We ran DFT (PBE) on Cu$_5$Nb (P6$_3$22, #182) (remark: doubtful: the average over energy may be far from the value at the Fermi level itself, and can even change the other way) and found that its DOS near E$_F$ (about ±0.4 eV) is 0.624 states/eV per atom. When ordered SnSe$_{1.25}$Te$_{0.75}$ (Cm, #8) is calculated with r2SCAN+rVV10, the DOS near E$_F$ (about ±0.4 eV) is 0.268 states/eV per atom. We ran DFT (PBE) on Li8VO6 (R-3) (remark: doubtful) and found that its DOS near E$_F$ (about ±0.4 eV) is 0.234 states/eV per atom and its spin polarization ratio near the Fermi energy is 99.28 %. We ran r2SCAN+rVV10 on ordered WGe$_{0.5}$Si$_{0.5}$O$_4$ (Pmmm, #47) and found that its DOS near E$_F$ (about ±0.4 eV) is 0.279 states/eV per atom. We ran DFT (PBEsol) on L10 NiPt (P4/mmm) (no spin) and found that its DOS near E$_F$ (about ±0.4 eV) is 1.723 states/eV per atom and its relative energy E$_{rel}$ (FM-initialized state taken as zero) is 16.89 meV per Ni atom. We ran DFT (PBE) on WAl12 (Im-3) and found that its DOS near E$_F$ (about ±0.4 eV) is 0.325 states/eV per atom. When PdNi3Si4 (Pmc21) is calculated with DFT (PBEsol), the DOS near E$_F$ (about ±0.4 eV) is 0.290 states/eV per atom. When ordered NbW$_{0.5}$Mo$_{0.5}$S$_4$ (P3m1, #156) (under biaxial strain of +3% in the (0001) plane) is calculated with r2SCAN+D3(BJ) (remark: doubtful), the DOS near E$_F$ (about ±0.4 eV) is 0.357 states/eV per atom.